Simulation summary

crystal & space group & system & theory & result \\
\hline
BaIn4Sb2 & C2/m & - & PET-MAD-S 1.6 (machine-learned potential) & formation energy from the elements -0.40 eV per atom \\
Ag$_4$In(10$\bar{1}$1) surface & R$\bar{3}$m & 7.7 Å thick layer & DFT-HSE06 & mean density of states in a window of roughly ±0.2 eV centred on E$_F$ 0.298 states/eV per atom \\
chalcopyrite AgAlS$_2$ & - & - & DFT-r2SCAN & isotropic shear modulus μ (Hill approximation) 20.51 GPa; Young's modulus (Voigt–Reuss–Hill average) 56.13 GPa; stiffness matrix element C11 92.67 GPa; stiffness matrix element C12 61.57 GPa; stiffness matrix element C13 61.84 GPa; stiffness matrix element C33 83.79 GPa \\
La$_2$PdIn$_2$(010) surface & C2/m & 6.0 Å thick layer & DFT-PBEsol & mean density of states in a window of roughly ±0.2 eV centred on E$_F$ 0.849 states/eV per atom \\